| Compound | Symmetry | System | Functional | Remark | Result |
|---|---|---|---|---|---|
| wurtzite gallium nitride | P6_3mc | B(Ga)-Cd(Ga) complex, charge -1, atom: Cd with 4 N at 2.19 to 2.21 Å, part of the defect | r2SCAN ΔSCF | such values missed their lab check, which had only other elements | Cd 3d XPS chemical shift vs. Cd on the Ga site (q = -1) 0.09 eV; initial-state component of the Cd 3d XPS chemical shift, referenced to cadmium substituting for gallium in the -1 charge state 0.10 eV; final-state contribution to the Cd 3d core-level shift relative to Cd on the Ga site in charge state -1 -0.01 eV |
| cubic cadmium telluride | - | Br(Te)-Vac(Cd) complex, charge -1, atom: Cd with 3 Te at 2.82 Å and 1 Br at 2.84 Å, 2.8 Å from the defect | PBEsol ΔSCF on r2SCAN geometries | such values missed their lab check, which had only other elements | EB(Cd 3d) − EB(Cd 3d, perfect crystal) 0.02 eV |